{"compound": "Hf3TaN (hafnium tantalum nitride)", "space_group": "Pm-3m, no. 221", "system": "partner: Mg(0001)", "method": "DFT (r2SCAN)", "work of adhesion W_ad on Mg(0001) (r2SCAN) [J m-2]": 2.27, "r2SCAN wetting ratio with Mg(0001)": 1.86}
{"compound": "Hf3N", "space_group": "R-3m", "system": "partner: Mg(0001)", "method": "DFT (r2SCAN)", "work of adhesion W_ad on Mg(0001) (r2SCAN) [J m-2]": 2.77, "r2SCAN wetting ratio with Mg(0001)": 2.26}